With HSE06 hybrid DFT, we obtain for Sr substituting for Rb in RbNa2Au3Bi2 (R-3m) (1 in 4) (remark: doubtful: it includes the strain energy of another functional's geometry) a ΔE_sub of -0.39 eV.
With DFT-LDA, we obtain for the (110) surface of Co2C (Pnnm) (12.2 Å film) a magnetization M of 0.15 μB/atom.
Calculations on rhombohedral Cd4ZnSeTe4(11-20) (R3m) (8.9 Å film) with vdW-DF3-opt2 (remark: doubtful: it includes the strain energy of another functional's geometry) yield an E_surf of 0.33 J/m^2.
With PET-OMat-S (machine-learned potential), we obtain for Cd2Zn5S5Se2 (R3m) a heat of formation of -0.72 eV atom⁻¹.
Calculations on the neutral C interstitial (C_i) in monoclinic Ti4Nb3N7 (C2/m) (42-atom cell) with r2SCAN meta-GGA yield a mean density of states in a window of roughly ±0.4 eV centred on EF of 0.355 states/eV per atom.
Calculations on a neutral Nb-on-Ge antisite defect (Nb_Ge) in tetragonal NbGeAs (P4/nmm) (24-atom cell) with GAM yield a mean density of states in a window of roughly ±0.4 eV centred on EF of 0.400 states/eV per atom.
With HSE06+D3, we obtain for monoclinic Li2Y2I5Br3 (Cm) a calculated band-gap energy of 3.38 eV.
Calculations on Ru substituting for Al (site 1 of 7) in Al7P5Sb2 (Cm) (1 in 21) with DFT-LDA (remark: doubtful: the moment doesn't fit the electron count, so bands are partly filled on this k-mesh) yield a calculated gap between the highest occupied and lowest unoccupied levels of 0.000 eV.
With DFT (PBEsol), we obtain for monoclinic Sr2IrAuIn4 (Pm) a V/N of 24.2 A^3/atom.
Calculations on a neutral O vacancy (site 2 of 3) in Sr2CuB2O6 (P21/c) (44-atom cell) with DFT (PBEsol) yield an average outward displacement of the defect's nearest neighbors of -0.144 angstrom and a maximum atomic displacement in the host lattice of 0.608 angstrom.
Calculations on the (001) surface of Zr4Al (I4/m) (8.5 Å film) with HSE06 hybrid DFT yield a mean density of states in a window of roughly ±0.2 eV centred on EF of 0.863 states/eV per atom.
Calculations on monoclinic Ni3AgSn3(010) (Cm) (10.2 Å film) with HISS yield a calculated band-gap energy of 0.00 eV.
With DFT (PBEsol), we obtain for Ba substituting for Sr (Ba_Sr) in tetragonal SrGaSi (I41md) (1 in 10) a mean density of states in a window of roughly ±0.4 eV centred on EF of 0.438 states/eV per atom.
With r2SCAN meta-GGA, we obtain for triclinic InAl5P2Bi3As (P1) (remark: doubtful: it includes the strain energy of another functional's geometry) a heat of formation of -0.24 eV atom⁻¹.
Calculations on substitutional Hf (Hf_Cr) (14-fold site) in delta-Cr (1 in 32) with r²SCAN+SOC yield a mean density of states in a window of roughly ±0.4 eV centred on EF of 0.733 states/eV per atom.
Calculations on a neutral native Cu interstitial (Cu_i) in orthorhombic CuAsSe (Pnma) (24-atom cell, from the pure elements) with vdW-DF-C09 yield an E_f of 1.17 eV.